compound & symmetry & case & theory & result \\
\hline
paramontroseite vanadium dioxide & - & uniaxial strain ∥ [001]: +2%, transverse dimensions constant & DFT (PBEsol) & density of states within about 0.4 eV of the Fermi energy 0.517 states/eV per atom; spin polarization near the Fermi level 87.49 %; largest atomic spin magnetic moment 0.778 Bohr magnetons; E$_{strain}$ 1.516 meV per atom; uniaxial normal stress (compression negative) 2.194 GPa \\
Nb$_6$Fe$_7$ & R-3m & at 8 GPa & HSE06 hybrid DFT & density of states within about 0.4 eV of the Fermi energy 0.594 states/eV per atom; spin polarization near the Fermi level 21.43 %; largest atomic spin magnetic moment 2.876 Bohr magnetons \\
HgVS$_2$ & Pmc2$_1$ & non-spin-polarized & r2SCAN+D3(BJ) & density of states within about 0.4 eV of the Fermi energy 0.584 states/eV per atom \\
Fe$_3$Ir$_5$ & P2/m & - & HSE06 hybrid DFT & density of states within about 0.4 eV of the Fermi energy 0.523 states/eV per atom; largest atomic spin magnetic moment 3.526 Bohr magnetons \\
PtNi$_3$S$_6$ & R32 & - & r2SCAN+rVV10 & density of states within about 0.4 eV of the Fermi energy 0.554 states/eV per atom; ΔE vs. R3 order 5.100 meV per atom \\
Ti$_2$CN & P-3m1 & P-3m1-ordered, unlike-pair fraction 33% & WC & density of states within about 0.4 eV of the Fermi energy 0.330 states/eV per atom \\
Ba$_5$Ga$_5$Sn & P-6m2 & (0001) in-plane biaxial strain of +2.4% & DFT-LDA & density of states within about 0.4 eV of the Fermi energy 0.388 states/eV per atom \\
BaSrPdAg$_3$Ga$_4$ & I2$_1$2$_1$2$_1$ & +3% strain applied along the [001] axis & r2SCAN meta-GGA & density of states within about 0.4 eV of the Fermi energy 0.506 states/eV per atom; E$_{strain}$ 1.121 meV per atom; uniaxial normal stress (compression negative) 0.766 GPa \\